DFT results

single W adatom on the Cu_0.75Mg_0.25 top layer of Cu(100)
functional: RPBE
remark: not checked against measurements; the adatom is metastable, as it's lower once it enters or rearranges the surface; functionals disagree on its spin; the added element's arrangement is assumed
minimum activation energy for surface diffusion by hopping: 0.687 eV
surface exchange barrier: 0.402 eV